Calculated properties

1. 2H-aluminum nitride, Ca replacing Al complexed with Ca replacing Al, spin-1 center in the 0 charge state, symmetry close to C1: DD-PBE0 on HSE06 geometries net unpaired spin on all aluminum atoms combined -0.01 electrons, net unpaired spin on all calcium atoms combined 0.10 electrons, net unpaired spin on all nitrogen atoms combined 1.91 electrons
2. α-alumina, Mg replacing Al complexed with C replacing Al, q = +3, S = 3/2, approximately C1 symmetry: r2SCAN on HSE06 geometries (remark: the ground state is unsure) net unpaired spin on all aluminum atoms combined -0.06 electrons, net unpaired spin on all carbon atoms combined 0.01 electrons, net unpaired spin on all magnesium atoms combined 0.00 electrons, net unpaired spin on all oxygen atoms combined 3.05 electrons